cobalt (Co) [Fm3̄m], Ru_Co-O_i pair, 108-site cell, pair distance 3.97 Å, 1 common host neighbour, O with 6 Co neighbours, moments parallel
functional: RPBE on rescaled r²SCAN geometries
remark: not checked against measurements
binding energy (positive if they attract): -0.015 eV

molybdenum (Mo) [Im3̄m], Mg_Mo-C_i pair, supercell size: 108 sites
functional: RPBE on rescaled r²SCAN geometries
remark: not checked against measurements; the interaction reaches far, so further shells and periodic images may matter
binding energy (of the most stable configuration found, positive if they attract): 0.219 eV

one Y atom on free-standing monolayer 1T-PtSe2 with two Se vacancies, one in each face and as close as they can be
functional: r²SCAN+rVV10
remark: this method missed its lab check; a lower state that displaces an atom of the sheet isn't counted
binding energy (at its deepest site, against the free atom, positive if bound): 7.34 eV
energy relative to bulk Y (at its deepest site): -3.01 eV
energy relative to an adatom on the pristine sheet (at its deepest site): -2.77 eV

isolated Br atom on free-standing pristine single-layer 1H-WS₂
functional: HSE06-D3(BJ) on r²SCAN+rVV10 geometries
remark: barely checked against measurements
binding energy (at its deepest site, against the free atom, positive if bound): 0.71 eV
energy relative to ½ Br2 (at its deepest site): 0.44 eV